First-principles data

At the rev-vdW-DF2 on r²SCAN+rVV10 geometries level, the reaction Ca-O + NH3 → Ca-NH2 + H-O of one molecule with one Ca-O bond in amorphous CaMgSi2O6 (at one 2.36 Å bond picked as typical, with the attacked Ca bonded to 6 O, and the leaving O to 1 Si, 1 Mg and 1 Ca at angles of 104° and 129° to the bond) (remark: barely checked against measurements; a learned potential made the glass; other bonds change too; probably about 0.2 eV too low, to judge by coupled cluster on molecules; the search is unsure in glasses with a metal; the attacked bond doesn't fully break) shows a transition-state energy relative to the gas-phase molecule and pristine glass of 2.06 eV.
According to TASK, oxygen vacancy near the Al2O3/In0.5Ga0.5As(110) interface (2.5 Å into the amorphous Al2O3 from interface 2, the lower (110) face of In0.5Ga0.5As against Al2O3, at a site bonded to 3 Al) (remark: one site in one model; includes a wider rearrangement of the stack; not converged with the cell's size; a lower structure may be missing; the same calculation in HSE06 missed its lab check) has a Fermi level position above the In0.5Ga0.5As VBM where the stable charge state changes between +2 and 0 of 0.16 eV.
According to RPBE//rev-vdW-DF2, the HF* → F* + H* elementary step on the (112) facet of tetragonal MoSi2 (Si termination, 16.9 F/nm² precoverage) (simulation cell of 1.24 nm² in the surface plane) (remark: the layer has a lower arrangement that the search missed; the barrier may be too high, as the path starts above the reactants' lowest state; the surface itself rearranges; the layer rearranges into a higher form than its reference, and a lower one may exist; may include a further rebuilding of the surface) has a TS energy vs. gas-phase reactant of 1.48 eV and a transition-state destabilization relative to the clean surface, both energies referenced to the gas (positive = less stable) of 1.09 eV.
At the HSE06 level, V_N near the SiO2/Al0.25Ga0.75N interface on the polar faces of Al0.25Ga0.75N (5.9 Å into the Al0.25Ga0.75N from interface 2, the N face, (000-1), of Al0.25Ga0.75N against SiO2, total charge +2, reaction: H in the N vacancy → the vacancy + H on a nearby anion) (remark: one path at one site in one model; not checked against measurements) shows an Ea,fwd of 2.39 eV.
According to PBEsol on HSE06 geometries, the C–C complex (C(O)–C(O)) in polar orthorhombic HfO2 [No. 29] (charge -1, spin 1/2, on the O site with 4 Hf at a mean 2.18 Å and the O site with 4 Hf at a mean 2.18 Å, about C1 symmetry, nucleus: C with 1 C at 1.48 Å and 4 Hf at 2.14 to 2.45 Å, part of the defect, 1.48 Å from the atom with the most spin) (remark: the electron may be partly the host's own) has an isotropic ¹³C hyperfine coupling constant of 0.13 MHz, a ¹³C anisotropic hyperfine parameter b (A∥ = a + 2b) of 16.6 MHz and a net spin within the atom's Voronoi cell of 0.204 electrons.
According to binary-encounter-Bethe (BEB) theory on G0W0 levels//ωB97X-D3(BJ), gaseous VF4 (name: vanadium tetrafluoride) (remark: not checked against measurements; a structure keeps a stray imaginary mode) has a σ_ion (total, electron impact, 100 eV) of 7.78 Å², a σ_ion (total, electron impact, 200 eV) of 7.32 Å², a σ_ion (total, electron impact, 500 eV) of 4.95 Å² and a σ_ion (total, electron impact, 1000 eV) of 3.18 Å².
At the rev-vdW-DF2//r²SCAN+rVV10 level, the reaction H* + H* → H2(g) (recombinative desorption) at facing atoms of two dimer rows (Ge-H and Sn-H) on hydrogen-passivated germanium (001) surface with 2×1 periodicity (2.56 nm² slab cell) (remark: r2SCAN+rVV10 missed its lab check on barriers) shows a forward reaction barrier, Ea,fwd of 1.33 eV and a reverse barrier from the adsorbed products of 0.27 eV.
According to HSE06, Ga on Zn's site next to a vacancy of Zn in wurtzite ZnO [P63mc] (net spin 2 μB at charge +1 and 1 μB at charge 0) (remark: such values missed their lab check) has a Franck–Condon relaxation energy in charge state +1 after a vertical transition from charge state 0 of 0.58 eV, a S (q = +1, from the q = 0 geometry) of 18, a ħω_eff, charge state q = +1, along the +1/0 configuration coordinate of 24 meV, a Franck–Condon relaxation energy in charge state 0 after a vertical transition from charge state +1 of 0.75 eV, a S (q = 0, from the q = +1 geometry) of 21 and a ħω_eff, charge state q = 0, along the +1/0 configuration coordinate of 30 meV.
According to rev-vdW-DF2//r²SCAN+rVV10, the reaction Zr* + 4 F* + 3 Ga(NMe2)3(g) → Zr vacancy + ZrF(NMe2)3(g) + 3 GaF(NMe2)2(g) at a top Zr atom (originally bonded to 6 F; already out on the surface, 6.4 Å from its lattice site) on fluorinated monoclinic ZrO2(-111), with 18.0 F per nm² (in a rebuilt form of the surface, 1.33 nm² cell) (remark: r2SCAN+rVV10 missed its lab check on which materials etch; the last uptake includes an O atom's return to its site; the surface has many rebuilt forms, and lower ones may exist; the surface is metastable, as it has a lower form) has an energy of the overall reaction per atom removed of 3.34 eV.
According to HISS, an O vacancy near the interface of Hf0.5Zr0.5O2/SiO2 on Si(001) (1.0 Å into the amorphous SiO2 from interface 4, the lower (001) face of Si against SiO2, at a site bonded to 2 Si) (remark: one site in one model; one charge is only metastable; the same calculation in HSE06 missed its lab check) has a (+1/0) charge transition level above the Si VBM of -0.81 eV.
At the harmonic transition-state theory on optB88-vdW//rev-vdW-DF2 level, the elementary step Ir(acac)3* → Ir(acac)2* + acac* on Ir(111) with 3.7 CO nm⁻² preadsorbed (1.61 nm² cell, acac: acetylacetonate) (remark: the same calculation in rev-vdW-DF2 missed its lab check on clean surfaces' barriers; any barrier to entering the layer is left out; DFT didn't follow the whole path; may be too fast, as any rise to the separated fragments isn't counted) shows a log10 of the probability of reaction per impinging gas molecule at 300 °C, provided the layer does not block it of -6.1.
According to rev-vdW-DF2, an ordered monolayer of the carboxylic acid C19H38O2 (R-COOH → RCOO* + H*, R = octadecyl, H* on a surface anion) on bare α-Al2O3(1-102) (4.11 molecules per nm², 1 per cell) (remark: not checked against measurements) has a reaction energy per molecule relative to the uncoated surface and gas-phase molecules (negative = favorable) of -4.47 eV and a SAM formation energy per area vs the unfunctionalized surface and gas-phase precursor (favorable when negative) of -18.3 eV/nm².
At the DD-r²SCAN level, the B–Li complex (B(Be)–Li(Be)) in wurtzite BeO [No. 186] (most stable geometry for each charge state) (remark: the pair may not be bound; not checked against measurements) shows a min eig(Pij), elastic dipole tensor, q = -2, EF − E_VBM = 0 (positive for expansion) of 4.7 eV, an intermediate principal value of the force dipole tensor (elastic dipole, positive for dilation of the crystal) in the -2 charge state, EF at the valence band top of 16.6 eV and a largest principal elastic dipole component, q = -2, Fermi level referenced to and set at the VBM (positive sign for lattice dilation) of 28.1 eV.
At the r²SCAN on HSE06 geometries level, W at the Ti position (W(Ti)) in rutile TiO2 (charge 0, spin 1, about Cs symmetry, nucleus: O with 3 Ti at 1.88 to 2.03 Å, 2.03 Å from the atom with the most spin) (remark: in a test radical the isotropic part was over 25% off the all-electron value) shows an isotropic hyperfine interaction with the oxygen-17 nucleus of 1.99 MHz and an anisotropic ¹⁷O hyperfine coupling constant b (A∥ = a + 2b) of -1.09 MHz.
At the DD-RSH-CAM level, Cr at the Al position (Cr(Al)) in yttrium aluminum garnet (Y3Al5O12) (substitutional site 16a, coordination number 6 with O ligands, mean bond length at the site 1.92 Å) (remark: the carriers may be the host's own; a charge may not be stable; this method missed its lab check) shows a most positive stable charge of 3 e and a lowest stable net charge of -1 e.
According to rev-vdW-DF2, an ordered monolayer of the phosphonic acid C2H7O3P (R-PO(OH)2 → RPO3H* + ½ H2, R = ethyl) on pristine Pt(111) (Γ = 5 molecules nm⁻², 1/cell) (remark: this kind of calculation missed its lab check; such changes were mostly too negative; includes a rearrangement of the surface) has a work function change upon coating of -2.38 eV.
According to LDA, anatase TiO2 with zinc replacing 1 of the titanium atoms and 1 zinc interstitial in every 16 formula units (most stable ordering found, fully relaxed to zero stress, SG Pmm2, axes of the undistorted anatase cell with a ≤ b, monodomain at 0 K, constant strain) (remark: the same calculation in r2SCAN+rVV10 missed its lab check; functionals give different space groups; the cell is polar, so this may be a frozen ferroelectric's response) has a ⟨εs⟩ of 59.5, an εa(0) of 90.8, a zero-frequency dielectric constant for E ∥ b of 61.8 and a zero-frequency relative permittivity for E ∥ c of 26.0.
At the LAK on r²SCAN geometries level, a Ga atom (with a share of the trapped electrons; neighbours O at 1.94, 1.96 and 1.97 Å; nearest metal Zn at 2.61 Å; 1.34 Å from the defect) at an O vacancy (charge 0; the missing O was bonded to 2 Ga and 1 Zn; nearest metals Ga at 1.3 Å, Zn at 1.9 Å, Ga at 2.7 Å, Zn at 2.8 Å and In at 3.4 Å) in amorphous phase of In-Ga-Zn-O with 2:1:2 cation stoichiometry (remark: such values missed their lab check; a learned potential made the glass; includes a lasting rearrangement of the glass) shows a nuclear quadrupole coupling constant C_Q of ⁷¹Ga of -24.6 MHz and an asymmetry parameter η of the electric field gradient tensor of 0.12.
According to HISS, F on O's site in hexagonal La2O3 [P-3m1] (on the O site with 6 La neighbours at a mean 2.73 Å, net spin 1 μB at charge 0 and 0 μB at charge -1, in a metastable form at charge -1) (remark: the host also self-traps holes; such values missed their lab check) has an emission bandwidth at 0 K for hole capture by a center of charge -1 of 0.43 eV.
According to transition-state theory on rev-vdW-DF2//r²SCAN+rVV10, the ligand transfer F* + BCl3 → Cl* + BFCl2, which hands Cl to the added Zn atom (originally bonded to 5 F) on ZnF2(110) + 1 ZnF2 unit (lateral cell area of 1.65 nm²) (remark: r2SCAN+rVV10 missed its lab check on barriers; the products lie above the transition state) has a log10 of the surface reaction rate constant in s⁻¹ at 150 °C, from the adsorbed state of 11.9.
At the PBEsol ΔSCF on r²SCAN+rVV10 geometries level, a C atom (bonded to H and 2 C) of intact adsorbed RuCp2 on pristine (0001) facet of β-phase Si3N4 (coverage = 0.67/nm2) (remark: not checked against measurements; the surface is metastable, as it has a lower form; partly dissociated, with a bond stretched by over 18%; less sure, as electrons probably drifted into a level that the hole pulls down) shows a core-level C 1s binding-energy shift (relative to C bonded to H, 2 C and Ru in gaseous RuCp2) of -0.24 eV.
According to HSE06 on r²SCAN geometries, a Ga atom (bonded to 5 O; 3.85 Å from the defect) at an O vacancy holding one H (charge +1; as H on metal; the missing O was bonded to 2 Ga and 1 Zn; nearest metals Ga at 2.0 Å, Ga at 2.0 Å, Zn at 2.6 Å, Ga at 3.1 Å and Ga at 3.3 Å) in Ga-Zn-O in the amorphous phase (Ga:Zn at. ratio 5:1) (remark: such values missed their lab check; a learned potential made the glass) has a nuclear quadrupole coupling constant C_Q of ⁷¹Ga of -8.3 MHz.
According to r²SCAN+rVV10, one Kr atom in amorphous Nb2O5 (at one cell's lowest site, centred 2.92 Å from the nearest atom of the undisturbed glass, closest contact Kr to O 3.17 Å) (remark: not checked against measurements; a learned potential made the glass; bonds of the glass change) has a solution energy E_sol (gas-phase reference, negative = bound) of -0.31 eV and a zero-point energy correction to the solution energy of 0.01 eV.
At the ωB97M-V//ωB97X-D3(BJ) level, the reaction NbCl5(C2H4)(g) → NbCl4(C2H4)(g) + Cl(g) (remark: not checked against measurements) shows a bond dissociation energy at 0 K of 2.67 eV.
According to r²SCAN+rVV10, initially bare monoclinic WO3(001), after adsorbing 1.8 HBr per nm² (1.08 nm² cell) has a valence band maximum of the slab's upper half relative to vacuum of -7.19 eV and a conduction band edge of the slab's upper half on the absolute (vacuum) scale of -6.33 eV.
According to PBEsol at r²SCAN's lattice, a complex of a C-on-Si antisite and vanadium at the Si position in 4H-SiC (4H polytype, charge 0, C1 symmetry, local vibrational mode: the highest of 6, mostly of atoms other than the defect's C, in a phonon gap) (remark: its lab check passed, but had no case like this) has an ω_harm (96-site cell, 1 k-point) of 717 cm⁻¹.
According to LAK on r²SCAN geometries, a Zn atom (neighbours O at 1.98, 2.01, 2.08 and 2.12 Å; H at 1.68 Å; nearest metal Zn at 2.74 Å; 1.68 Å from the defect) at an O vacancy holding one H (charge -1; as H on metal; the missing O was bonded to 1 In, 1 Ga and 1 Zn; nearest metals Ga at 1.5 Å, In at 1.9 Å, Zn at 2.4 Å, Ga at 3.4 Å and Ga at 3.6 Å) in amorphous In-Ga-Zn oxide (In:Ga:Zn = 2:1:1) (remark: such values missed their lab check; a learned potential made the glass; it may ionize in a larger cell; metals trap two of the electrons, and in HSE06 such forms are almost never as stable as charge +1) has a ⁶⁷Zn quadrupolar coupling constant C_Q of 11.9 MHz and an asymmetry parameter η of the electric field gradient tensor of 0.64.
According to G0W0@ωB97X-D3(BJ)//ωB97X-D3(BJ), gaseous ZrCpBr (name: bromo(cyclopentadienyl)zirconium) (remark: not checked against measurements) has an ionisation energy of occupied level 7, counted from the highest, degenerate levels grouped of 13.9 eV, an ionisation energy of occupied level 8, counted from the highest, degenerate levels grouped of 14.2 eV, an ionisation energy of occupied level 9, counted from the highest, degenerate levels grouped of 14.3 eV, an ionisation energy of occupied level 10, counted from the highest, degenerate levels grouped of 18.1 eV, an ionisation energy of occupied level 11, counted from the highest, degenerate levels grouped of 18.5 eV and an ionisation energy of occupied level 12, counted from the highest, degenerate levels grouped of 22.5 eV.
At the PW6B95-D3(BJ)//ωB97X-D3(BJ) level, the product complex of the gas-phase reaction WCl5 + Si(OSiH3)3 → WCl4 + SiCl(OSiH3)3 (triplet; second reactant: a molecular model of an E′ centre, which is a threefold Si with an unpaired electron; surface modeled: silica) (remark: not checked against measurements; strong spin-orbit coupling is left out) shows an enthalpy minus the summed enthalpies of the isolated reactants, all at 298 K of -279.8 kJ/mol.
According to HSE06 on r²SCAN geometries, one additional Co atom in an sp²-bonded amorphous BN network (defect charge +1, EF at mid-gap, mean over cells (lowest-energy site in each)) (remark: not checked against measurements; the glass is a bond-switching model; the glass settled further in some cells; charge or spin leaves the guest in some cells) has a solution energy relative to an isolated Co atom of -2.56 eV.
According to r²SCAN, an O atom (bonded to 3 In and 1 Zn; 2.89 Å from the defect) at an O vacancy holding one H (charge -1; as H on metal; the missing O was bonded to 1 In and 2 Ga; nearest metals Ga at 1.6 Å, In at 1.7 Å, Ga at 2.1 Å, In at 3.5 Å and In at 3.6 Å) in amorphous phase of In-Ga-Zn-O with 4:1:1 cation stoichiometry (remark: not checked against measurements; a learned potential made the glass; it may ionize in a larger cell; metals trap two of the electrons, and in HSE06 such forms are almost never as stable as charge +1; without the cell's charged background, about 0.2 eV higher per unit of positive charge; with the core hole its sign may differ) has an O 1s XPS binding energy shift (initial-state approximation) referenced to the mean of all O sites in the defect-free film of 0.60 eV and an initial-state ΔBE(O 1s) vs. the same atom without the defect of -0.06 eV.
According to PBEsol, the band of the C-C stretch of CH3 bonded to C (mixed with the O-C stretch of CH2 bonded to C and O; the higher in wavenumber of 2 such; one mode per cell) at the reacting site after the step O-H* + Si(OEt)4 → O-Si(OEt)3* + EtOH on a-InGaZnO4 (6.9 OH/nm²) (lateral cell size 1.2 nm²) (remark: such values missed their lab check in r2SCAN+rVV10; one small patch, and a learned potential made the glass; the product may have lower forms) has a harmonic frequency of 1074 cm⁻¹.